Sr3Ta6Si4O26 [P-62m], self-trapped hole
functional: DFT-r2SCAN
polaron stabilization energy: 1.05 eV
energy level above the valence band maximum: 2.65 eV
energy cost of the lattice distortion: 1.60 eV

PdGeS3 [C2/m], Ge-site Sb (SbGe), at the chemical potential limit most favorable to the defect
functional: r2SCAN+rVV10 with HSE06 band edges
formation energy (charge +1, Fermi level at VBM): -0.04 eV
formation energy (charge 0, Fermi level at VBM): 1.24 eV
formation energy (charge -1, Fermi level at VBM): 2.95 eV